We ran PBEsol at r²SCAN's lattice on the B(Al)–V(N) center in AlN (charge +2, Cs symmetry) and found that its mean distance from B to 3 N neighbours (for the defect's B) is 1.526 Å.